formula; functional; length of the first reactant's hafnium–fluorine bond undergoing reaction [Å]; Hf–F Mayer bond order in the first reactant (reacting bond); Hirshfeld partial charge on the Hf atom of the first reactant [e]; bond distance d(Zn–C) (reactant 2, reacting bond) [Å]; Zn–C Mayer bond order in the second reactant (reacting bond); Hirshfeld charge on Zn in the second reactant [e]
ligand redistribution Hf(C2H5)2F2(g) + Zn(C2H5)2(g) → Hf(C2H5)3F(g) + Zn(C2H5)F(g); ωB97X-D3(BJ); 1.92; 0.98; 0.86; 1.96; 0.97; 0.48